Task: estimate the LDA (VWN) result for a (112̄0)-oriented NbCu₂ surface (space group #191) (10.6 Å thick).
Answer: density of states within about 0.2 eV of the Fermi level 0.778 states/eV per atom

Q: What does r²SCAN give for a Mg dopant on a Mn site (site 1 of 2) in BiInMn₂O₆ (space group #146) (1 out of 8)?
A: The lattice constant a is 5.402 Å, the lattice constant c is 13.82 Å, the mean distance from the doped site to its 6 nearest neighbours is 2.096 Å and the change in volume per atom is -0.886 %.

Task: estimate the LDA result for a S dopant on a N site (next to 4 Hf and 2 Zr) in ordered Hf₀.₂Zr₀.₆Ti₀.₂N (space group #107) (1 out of 25) (remark: doubtful: it includes the strain energy of another functional's geometry).
Answer: substitution energy 3.11 eV

Q: What does r²SCAN give for a P dopant on a C site (site 3 of 8) in Ti₃Si₅C₈ (space group #6) (1 out of 16)?
A: The lattice constant a is 5.538 Å, the lattice constant b is 3.182 Å, the lattice constant c is 10.64 Å, the mean distance from the doped site to its 4 nearest neighbours is 2.246 Å and the change in volume per atom is 3.275 %.

Task: estimate the HISS result for a (112̄0)-oriented RuNi₃Cu₂ surface (space group #156) (7.6 Å thick).
Answer: computed band gap 0.00 eV

Task: estimate the PBEsol result for a (110)-oriented Ir₄CuAl₅ surface (space group #123) (8.4 Å thick).
Answer: surface energy 1.99 J/m2

Task: estimate the PBEsol result for CsTl3Cd2Ti2O8 (space group P-4).
Answer: hole mass (harmonic mean over directions) 1.335 m_e, highest zone-centre vibration of the computed cell 745.7 cm⁻¹ and median energy of the optical transitions 5.916 eV

Task: estimate the r²SCAN+D3(BJ) result for a Cd dopant on a vanadium site in 1T-VSe₂ (1 out of 9).
Answer: density of states within about 0.4 eV of the Fermi level 0.506 states/eV per atom, spin polarisation near the Fermi level 52.19 % and largest spin moment on one atom 1.432 μB